Simulation summary

Formula & Space group & System & Functional & Remark & Conduction-band effective mass [mₑ] & experimental value \\
\hline
AgCuBr2 & R3m & uniaxial [0001] strain of +2.25%, laterally clamped & revPBE & - & 0.21 & - \\
SnO & Pmn21 & -2% biaxial strain parallel to (010) & rVV10 & - & 0.32 & - \\
Sc2Ti2O7 & Fd-3m & in the unit cell of Yb2Ti2O7 & MS2 & - & 1.16 & - \\
Cu2O & Pn-3m & - & GGA-PBEsol & - & 0.97 & electron mass 1 m_e \\
GeMoN2F4 & Amm2 & - & PBE+D3(BJ) & doubtful & 3.98 & - \\
Zr3Ge3N8 & P-6 & - & r²SCAN & - & 0.35 & - \\
Ge3SiO8 & C2/m & -0.8% uniaxial deformation along [001] & GGA-PBEsol & - & 0.28 & - \\
Na2TiCl6 & Fm-3m & - & LAK & doubtful & 2.32 & - \\
TiSiO4 & P21/c & - & GGA-PBEsol & - & 1.50 & - \\
Na3Cu5O4 & Cm & - & PBE+D3(BJ) & - & 1.04 & - \\
W4SSe7 & P3m1 & +2.4% biaxial strain parallel to (0001) & GFN1-xTB (tight binding) & - & 0.61 & - \\
Ba3ZrHf2O9 & P4/mmm & - & GGA-PBE & - & 0.54 & - \\
MoSSe & P-6m2 & +2% biaxial strain parallel to (0001) & DFT-LDA & doubtful: the gap is so narrow that the bands may be inverted & 0.56 & - \\
CaHf2O5 & Cmcm & - & r²SCAN & - & 0.80 & - \\
3R-WS2 & R3m & -1.5% biaxial strain in the (0001) plane & PBE+D3(BJ) & - & 0.48 & - \\
RbPbI2Br & Pmmm & - & DFT-LDA & - & 0.23 & - \\
Ga2AlNP2 & Imm2 & - & r2SCAN+rVV10 & - & 0.14 & - \\
SbTiNbO6 & P-1 & +0.5% biaxial strain parallel to (001) & r²SCAN & doubtful & 1.88 & - \\
Mo2S3Se & - & 2D form, in-plane εxx = εyy = +0.5% & GFN1-xTB (tight binding) & - & 0.54 & - \\
RbScHf2O6 & Amm2 & at a pressure of 2.5 GPa & r²SCAN & doubtful & 2.04 & - \\
PbSi5N8 & Pm & - & RPBE & - & 0.59 & - \\
ZrSiC2 & R3m & - & WC & - & 0.49 & - \\
Mg6ZnS7 & R-3m & -0.75% biaxial strain parallel to (0001) & GGA-PBE & - & 0.41 & - \\
InGa2Al3Sb6 & Pm & - & GGA-PBEsol & - & 0.04 & - \\
ScPb2TaO6 & Pmm2 & +2% uniaxial deformation along [001] & r²SCAN & - & 0.36 & - \\
Ge2N2O & Cmc21 & +1% biaxial strain in the (001) plane & MS2 & - & 0.30 & - \\
Ge4SSe7 & C2 & +1.5% biaxial strain in the (010) plane, other dimensions held & r2SCAN+D3(BJ) & - & 0.81 & - \\
BaCaPt3O8 & R3m & - & GGA-PBEsol & - & 1.94 & - \\
In2GaAl2N5 & R3m & - & DFT-LDA & - & 0.15 & - \\
Mg2CdSnO4 & Pm & at a pressure of 2 GPa & DFT-LDA & - & 0.65 & - \\
Sc2PbS4 & Pnma & - & r²SCAN & - & 0.69 & - \\
BaSrHf2O6 & P4/mmm & +2% uniaxial deformation along [001] & GGA-PBE & - & 0.47 & - \\